{"compound": "monolayer GeSe on PtTe2", "method": "r²SCAN+rVV10 with HSE06 band edges", "remark": "this method failed a lab check: a barrier's change between two contacts, against spectra", "n-SBH [eV]": 1.077, "p-SBH [eV]": 0.793}
{"compound": "interfacial carbon impurity on silicon lattice sites, TiN(001) on Si(001)", "system": "1.35×10¹⁴ cm⁻²", "method": "r²SCAN", "remark": "an idealized interface; this method failed its lab check", "energy with respect to the main interfacial site when replacing Si in the silicon interior [eV]": 0.90, "ΔE (substituting for Si in Si atomic layer 7, with respect to the main interfacial site) [eV]": 0.86, "substitutional impurity energy in the third atomic plane of silicon, referenced to the principal interface site [eV]": 0.42, "energy difference ΔE (substitutional site in the 2nd Si atomic plane minus main interfacial site) [eV]": 0.22, "energy of the substitutional solute in the first atomic layer on the Si side, relative to the primary interface site [eV]": 0.00}
{"compound": "Pna21 CdP2(100) on Pnma CaTiO3(010)", "method": "r²SCAN+rVV10", "ideal work of separation [J m-2]": 0.82, "minimum interfacial distance [angstrom]": 2.23, "potential step due to the interface dipole [eV]": 1.65}
{"compound": "Mg0.25Zn0.75O/Cd0.0625Zn0.9375O heterojunction, coherently strained to (0001)-oriented ZnO", "method": "HSE06 + spin-orbit coupling", "conduction band offset E_c(Cd0.0625Zn0.9375O) − E_c(Mg0.25Zn0.75O) [eV]": -0.502, "theoretical E_g(Mg0.25Zn0.75O) [eV]": 3.037, "theoretical E_g(Cd0.0625Zn0.9375O) [eV]": 2.286}
{"compound": "P4/nmm LaOF(100) on Pnma Sr3GeO(100)", "method": "r²SCAN+rVV10 with HSE06 band edges", "valence band offset E_v(LaOF) − E_v(Sr3GeO) [eV]": -4.64, "conduction band offset E_c(LaOF) − E_c(Sr3GeO) [eV]": 1.10}
{"compound": "Cr2AlC(0001) [P63/mmc]/GeTe(11-20) [R3m]", "method": "r²SCAN+rVV10", "remark": "this method failed a lab check: work of separation", "ideal work of separation [J m-2]": 2.90}
{"compound": "crystalline HfC/amorphous HfO2 gate stack, with 2 interfacial O atoms per nm²", "method": "r²SCAN", "remark": "a learned potential made the glass", "work function of the metal surface exposed by separating the interface [eV]": 5.244, "unrelaxed W_sep [J m-2]": 3.141}
{"compound": "MoTeS on MoSi2N4", "method": "r²SCAN+rVV10", "areal binding energy [meV/Å²]": 19.55, "interlayer distance [angstrom]": 3.303, "interface dipole barrier [eV]": 0.16}
{"compound": "C2/c Cu6Sn5(001) on Fd-3m Bi2Sn2O7(110)", "method": "r²SCAN+rVV10 with HSE06 band edges", "remark": "this method failed a lab check: a barrier's change between two metals on one substrate", "p-SBH [eV]": 3.05}
{"compound": "film of BN(110) [F-43m] on ZrO2(110) [Pca21]", "method": "r²SCAN+rVV10 with HSE06 band edges", "valence band offset E_v(BN) − E_v(ZrO2) [eV]": 2.27, "conduction band offset E_c(BN) − E_c(ZrO2) [eV]": 2.57}
{"compound": "Si0.5Ge0.5/Si(110) heterojunction with O incorporated interstitially at the interface", "system": "0.6×10¹⁴ cm⁻²", "method": "r²SCAN", "remark": "the alloy is an ordered stand-in", "segregation energy relative to bulk silicon [eV]": -0.20, "impurity segregation energy (interface minus bulk Si0.5Ge0.5) [eV]": 0.02, "change in the band offsets of Si0.5Ge0.5 relative to Si [eV]": 0.00}
{"compound": "film of ErSi on Si(001), with segregated P", "method": "r²SCAN with HSE06 band edges", "remark": "this method failed its lab check; 4f levels left out", "n-SBH [eV]": 0.36, "p-SBH [eV]": 0.76}
{"compound": "Sr(111) on TaB(101) (CrB structure)", "method": "r²SCAN+rVV10", "ideal work of separation [J m-2]": 1.94, "adhesion energy W_ad (capped at twice the metal's surface energy) [J m-2]": 0.86, "angle of contact [°]": 0, "interfacial distance [angstrom]": 2.37}
{"compound": "LiGa(111) [Fd-3m]/AlGa3N4(010) [Cm] [wurtzite (11-20)]", "method": "r²SCAN+rVV10", "minimum interfacial distance [angstrom]": 1.84, "potential step due to the interface dipole [eV]": -1.69}
{"compound": "BaZr0.75Ti0.25O3/Sr0.5Pb0.5SnO3 heterojunction, coherently strained to (001)-oriented BaZr0.75Ti0.25O3", "method": "a dielectric-dependent hybrid + spin-orbit coupling", "remark": "this method failed a lab check: barrier for electrons", "conduction band offset E_c(Sr0.5Pb0.5SnO3) − E_c(BaZr0.75Ti0.25O3) [eV]": -0.749}
{"compound": "Ni(001) on Ga2O3(010) (β-gallia structure)", "method": "r²SCAN+rVV10 with HSE06 band edges", "n-SBH [eV]": 1.11, "observed": "Ni on Ga2O3 (β): Schottky barrier for electrons = 1.1 eV (2.8e+17 carriers per cm³, n-type, H3PO4 etched, ideality factor 1.05, I-V and C-V)"}